First-principles data

- ZnMnS2 [P3m1]: GGA-PBE lattice constant a 3.909 Å, lattice constant c 12.83 Å
- manganese [Fm-3m], (111) face, t_film = 18.2 Å: GGA-PBE (remark: doubtful) work function 5.1 eV; vs measured: Mn (bcc): work function 4.1 eV
- SnScSbTe4, neutral Sn_Sb in a sheet, supercell of 28 atoms: LDA height between the outermost atoms 10.66 Å, mean outward shift of the defect site's first shell of neighbours 0.027 Å, largest shift of a host atom 0.038 Å
- chalcopyrite copper gallium diselenide: r²SCAN (remark: doubtful: it includes the strain energy of another functional's geometry) formation energy -0.6 eV/atom; vs measured: formation enthalpy -316.6 kJ/mol
- beta-gallium oxide, (110) face, t_film = 9.0 Å: PBE+D3(BJ) ionization energy 6.8 eV
- W4Mo [C2/m], (100) surface, 12.9 Å film: GGA-PBEsol work function 4.4 eV
- titanium dioxide [Pnma], (010) face, t_film = 5.6 Å: GGA-PBEsol ionization energy 7.9 eV; vs measured: TiO2 (phase not stated): ionisation energy 7.3 eV
- WMo2Si6 [C222], (001) face, t_film = 19.7 Å: GGA-PBEsol surface energy 2.2 J/m2